DFT results

BLYP predicts that Zr₂NiPb in P2₁/m, monoclinic has a density of states within about 0.2 eV of the Fermi level of 1.107 states/eV per atom. HSEsol gives ZrGa2Ge in I4/mmm a density of states within about 0.2 eV of the Fermi level of 0.452 states/eV per atom and a mean Fermi velocity of 5.860 10⁵ m/s. r2SCAN gives Hf₂ZrC₃ in I4/mmm, tetragonal a density of states within about 0.2 eV of the Fermi level of 0.120 states/eV per atom, a Drude plasma energy (mean over directions) of 3.344 eV, a Drude plasma energy (in the basal plane) of 3.307 eV, a Drude plasma energy (along c) of 3.417 eV, a resistivity times mean free path, ρλ (mean over directions) of 31.03 10⁻¹⁶ Ω m² and a resistivity times mean free path, ρλ (in the basal plane) of 32.07 10⁻¹⁶ Ω m². PBEsol predicts that Ti6InSi in P-6m2 has a density of states within about 0.2 eV of the Fermi level of 0.840 states/eV per atom.